Simulation summary

When Ba at the C position in 3C-carborundum (F-43m, cubic) (q = +4) is calculated with hybrid DFT (HSE06) (remark: from a small supercell, whose images affect the defect strongly), the Ba self-force constant (same in all directions) is 9.8 eV/Å².

When Ba at the Ga position in GaN (gallium(III) nitride) (q = -1) is calculated with DFT-PBEsol (remark: from a small supercell, whose images affect the defect strongly), the on-site IFC of Ba (softest axis) is 13.9 eV/Å², the intermediate principal on-site spring constant k_mid of barium is 13.9 eV/Å² and the on-site force constant of Ba along the stiffest direction is 14.6 eV/Å².

We ran hybrid DFT (HSE06) on Ba on Al's site in wurtzite AlN (P63mc) (charge -1) (remark: from a small supercell, whose images affect the defect strongly) and found that its on-site IFC of Ba (softest axis) is 16.1 eV/Å², its intermediate principal on-site spring constant k_mid of barium is 16.1 eV/Å² and its on-site force constant of Ba along the stiffest direction is 18.0 eV/Å².